Calculated properties

Crystal & Symmetry & Functional & Wavelength (dip in reflectance) [nm] & Reflectance (dip in reflectance) [%] \\
\hline
V$_{6}$Mo$_{5}$As (vanadium molybdenum arsenide) & Immm & DFT-r2SCAN & 520 & 58 \\
La-Pt-Bi compound LaPt$_{4}$Bi & F$\bar{4}$3m & DFT-r2SCAN & 670 & 49 \\
Ir-Pd-Ga compound IrPd$_{3}$Ga$_{4}$ & R3 & DFT-r2SCAN & 600 & 46 \\
Am2ON & R-3m & DFT-r2SCAN & 620 & 27 \\
Ti5Ir6Cu & Immm & DFT-r2SCAN & 510 & 55 \\
ScZrSi (scandium zirconium silicide) & P4/nmm & DFT-r2SCAN & 720 & 46 \\
NbAl & Cmmm & DFT-r2SCAN & 440 & 45 \\
Au-In-Bi compound Au$_{4}$InBi & F$\bar{4}$3m & DFT-r2SCAN & 630 & 44 \\
La-Cu-Be compound LaCu$_{12}$Be & Fm$\bar{3}$c & DFT-r2SCAN & 420 & 57 \\
Sc$_{2}$CrRu$_{5}$B$_{2}$ (scandium chromium ruthenium boride) & P4/mbm & DFT-r2SCAN & 410 & 51 \\
Mn-Ru-Ir-Sn compound MnRuIrSn & F$\bar{4}$3m & DFT-r2SCAN & 600 & 43 \\
As & Im-3m & DFT-r2SCAN & 690 & 82 \\
Ta$_{2}$NbAlB$_{8}$ (tantalum niobium aluminum boride) & P6/mmm & DFT-r2SCAN & 460 & 48 \\
Ta-Ir-Zn compound TaIr$_{2}$Zn & I4/mmm & DFT-r2SCAN & 500 & 49 \\
ThCr2Si2-type BaRu$_{2}$As$_{2}$ & I4/mmm & DFT-r2SCAN & 490 & 41 \\
Mg-Ag-In compound MgAg$_{12}$In$_{3}$ & P4/mmm & DFT-r2SCAN & 440 & 62 \\